Calculated properties

| Crystal | Symmetry | System | experiment | Theory | Remark | Heat of formation [eV per atom] |
|---|---|---|---|---|---|---|
| In2Ru2Mg3 | No. 166 | - | - | r2SCAN+rVV10 | - | -0.12 |
| CdBa2H6 | No. 139 | - | - | HSE | doubtful: it includes the strain energy of another functional's geometry | -0.37 |
| ordered Cd0.25Hg0.75Ge0.5Si0.5P2 | No. 5 | - | - | optB86b-vdW | doubtful: it includes the strain energy of another functional's geometry | 0.04 |
| Ir6AgPt | No. 123 | - | - | PET-OMat-S (machine-learned potential) | - | 0.27 |
| AuPtK5O2 | No. 123 | - | - | MACE-MPA-0 (machine-learned potential) | - | -0.84 |
| TlInF6 | No. 143 | - | - | r²SCAN | doubtful: it relaxed to a cell whose proportions differ from the given one's by over 8% | -2.39 |
| VLuPO | No. 51 | - | - | HSE | - | -2.05 |
| W2ZrNbC4 | No. 74 | Imma order with 46% unlike pairs | - | HSE | doubtful: it includes the strain energy of another functional's geometry | -0.35 |
| MgCoTi2 | No. 216 | - | - | RPA@PBEsol | doubtful: it includes the strain energy of another functional's geometry | 0.17 |
| Zn4Cu2La3 | No. 12 | - | - | r²SCAN | - | -0.30 |
| copper aluminum selenide | No. 31 | - | - | AM05 | doubtful: it includes the strain energy of another functional's geometry | -0.49 |
| MnTi4 | No. 87 | - | - | BEEF-vdW | doubtful: it includes the strain energy of another functional's geometry | -0.12 |
| SnCu2SeS2 | No. 9 | - | - | SOGGA | - | -0.31 |
| Ba3C | No. 67 | - | - | GGA-PBEsol | - | 0.50 |
| Al4Fe3 | No. 139 | - | - | AM05 | doubtful: it includes the strain energy of another functional's geometry | -0.28 |
| NaSnPO5 | C2/c | - | - | HSE | - | -2.16 |
| AgCu3 | No. 139 | - | - | PBEsol+SOC | - | 0.08 |
| titanium diboride | No. 166 | - | TiB2 (P6/mmm): formation enthalpy -323.8 kJ/mol, or -1.119 eV/atom (298 K) | rMS-RPBEl | - | -0.68 |
| TiBr2Cl | No. 38 | - | - | rev-vdW-DF2 | - | -1.61 |
| Fe8Al2Si | C2/m | spins ferromagnetic | - | GGA-PBEsol | - | -0.25 |
| Ag4SF2 | No. 139 | - | - | r2SCAN+D3(BJ) | - | -0.65 |
| Hf3TaNi4 | P4/mmm | - | - | GGA-PBEsol | - | -0.33 |
| MoTaAsP | No. 44 | - | - | GGA-PBEsol | - | -0.65 |
| RbSO4F | No. 2 | - | - | r²SCAN | doubtful: it includes the strain energy of another functional's geometry | -1.45 |
| AuInSe2 | I-42d | - | - | DFT-LDA | - | -0.17 |
| Au2Ce2O2TeS | No. 74 | - | - | SOGGA | - | -1.75 |
| W3Ru3AgAl | Pmm2 | - | - | r2SCAN+SOC | - | 0.29 |
| Cs3MoO3H3 | R3 | - | - | HSE | - | -1.16 |
| Ti3Pt | Pm-3m | - | - | HSE | doubtful: it includes the strain energy of another functional's geometry | -0.53 |
| MoWY2Si2C | No. 8 | - | - | PET-OMAD-S (machine-learned potential) | - | -0.60 |
| AlCd4Ca5 | No. 123 | - | - | HSE | - | -0.30 |
| W2S3Se | R3m | - | - | r2SCAN+D3(BJ) | - | -0.89 |